First-principles data

- trigonal HfTiCN [#156], 3:3 superlattice: RPBE calculated energy band gap 0.0 eV
- trigonal CoNiTe4 [#164], 1:1 superlattice: MACE-MPA-0 (machine-learned potential) mean atomic volume 23 Å^3/atom
- ZrSnSe2S2 [Pm], 1 + 1 superlattice: PBE+D3(BJ) avg. distance from S to its 3 NNs 2.595 Å, avg. distance from Se to its 3 NNs 2.715 Å
- InBiPBr, 2D slab, double layer, interlayer rotation 180°, Bi at the In top site: PBE+D3(BJ) lattice constant a 3.997 Å, mean distance to the closest neighbouring atom 2.837 Å, distance between the outermost atomic planes 13.07 Å, centre-to-centre interlayer spacing 7.988 Å
- HfZrTa2Se8 [P2/m]: r²SCAN+D3(BJ) E_form -1.2 eV per atom
- hexagonal WMoS4 [#187]: DFT (LDA) E_form -1.1 eV per atom
- LaYAl2O6 [R32], 1 + 1 superlattice: DFT (PBE) E_form -3.2 eV per atom
- tetragonal AlB2P2As [#119]: SevenNet-0 (machine-learned potential) bulk modulus 106 GPa
- NbMoS4 [P-6m2]: GFN1-xTB (tight binding) mean atomic volume 17 Å^3/atom
- InTe, 2D slab, bilayer, 180° twist, Te on top of Te: DFT (LDA) calculated Eg (direct) 1.274 eV
- face-centered cubic Ru: DFT (PBE) density ρ 12.14 g/cc, mean distance to the closest neighbouring atom 2.694 Å, lattice constant a 3.810 Å, avg. distance from Ru to its 12 NNs 2.694 Å [lab value: Ru (hcp, P63/mmc): density 12.1 g/cm³]
- InGaSeTe, 2D slab, parallel-stacked bilayer with Se in the hollow position: PBE+D3(BJ) (remark: doubtful) ionisation energy 4.8 eV
- orthorhombic AlGaN2 [#26], 3:3 superlattice: PET-OMAD-S (machine-learned potential) mean atomic volume 11 Å^3/atom
- GaS, 2D slab, double layer, interlayer rotation 180°, S at the Ga top site: optB88-vdW bilayer E_bind per unit area 0.369 J/m2
- MoWSi2C4 [P3m1], 1 + 1 superlattice: PET-OMat-S (machine-learned potential) G_Hill 75.58 GPa, E_VRH 202.2 GPa, highest Gamma-point phonon wavenumber of the calculated cell 779.7 cm-1
- tetragonal CsLu2CAs [#99]: DFT (PBEsol) lattice constant a 4.605 Å, unit-cell parameter c 7.466 Å, density ρ 5.977 g/cc, mean distance to the closest neighbouring atom 2.649 Å, avg. distance from Lu to its 2 NNs 2.371 Å
- monoclinic ZnCdHg2S4 [#6], 3:3 superlattice: PW91 electron effective mass 0.07 mₑ
- Pd: DFT (PBE) (remark: doubtful) electronic density of states near the Fermi level (within about 0.4 eV) 1.686 states/eV per atom
- trigonal Ti2MoWSe2S2 [#156], 2:2 superlattice: DFT (PBE) electronic density of states near the Fermi level (within about 0.4 eV) 0.736 states/eV per atom
- tetragonal NaAgCl2 [#129], 4:4 superlattice: DFT (PBE) hole effective mass (harmonic mean over directions) 0.801 mₑ
- orthorhombic CrMo [#65], 1:1 superlattice: DFT (r2SCAN) calculated energy band gap 0.0 eV
- BiSbSe3, 2D slab, bilayer, parallel stacking, Se over Se: PBE+D3(BJ) (remark: doubtful) E_vac − E_CBM 5.0 eV
- orthorhombic CoNiB2 [#38]: SevenNet-l3i5 (machine-learned potential) mean atomic volume 8 Å^3/atom
- hexagonal Ti2PBr [#187]: DFT (PBE) electronic density of states near the Fermi level (within about 0.4 eV) 0.530 states/eV per atom